1. wurtzite aluminum nitride, Os_Al, charge 0, spin 1/2, about Cs symmetry, nucleus: Os with 4 N at 2.00 to 2.14 Å, part of the defect and with the most spin: HSE (remark: transition-metal guests' couplings missed their lab check; much of the isotropic part may be the PAW potential's error; the PAW potential made test molecules' isotropic parts too large; the orbital term is left out, and may be large; the isotropic part lacks core polarization; in a test radical the isotropic part was over 25% off the all-electron value) principal ¹⁸⁹Os hyperfine value (smallest in size) 16.2 MHz, principal ¹⁸⁹Os hyperfine value (middle in size) -158 MHz, principal ¹⁸⁹Os hyperfine value (largest in size) -305 MHz